Simulation summary

[LAK ΔSCF on r2SCAN geometries] glassy InGaZnO4, O atom (neighbours Zn at 2.07 Å (which has 4 O), In at 2.20 Å (5 O), In at 2.29 Å (5 O), In at 2.36 Å (5 O); 2.4 Å from the defect) at an O vacancy holding one H (charge -1; as H on metal; the missing O was bonded to 3 In; nearest metals In at 1.9 Å, In at 2.0 Å, In at 2.2 Å, Zn at 3.0 Å and In at 3.1 Å) (remark: not checked against measurements; a learned potential made the glass; it may ionize in a larger cell; metals trap two of the electrons, and in HSE06 such forms are almost never as stable as charge +1; without the cell's charged background, about 0.2 eV higher per unit of positive charge): core-level O 1s binding-energy shift (relative to its element's mean in the defect-free film) = -0.66 eV
[HSE06 ΔSCF on r2SCAN+rVV10 geometries] dried a-SiO2 with strained, exposed Si atoms and 1.4 free OH groups per nm², O atom (in C6H15O3Si; bonded to C and Si; accepting an H bond from O) of reacted Si(OEt)4 (split into C6H15O3Si (on O) and C2H5O (on Si)), at a coverage of 0.69/nm² (remark: not checked against measurements; one small patch, and a learned potential made the glass; the surface is metastable, as it has a lower form; other products may be lower): core-level O 1s binding-energy shift (relative to O bonded to C and Si in gaseous Si(OEt)4) = 0.60 eV